Simulation summary

## GaTe, sheet
MACE-MPA-0+D3(BJ) (machine-learned potential) results
enthalpy of formation: -0.26 eV atom⁻¹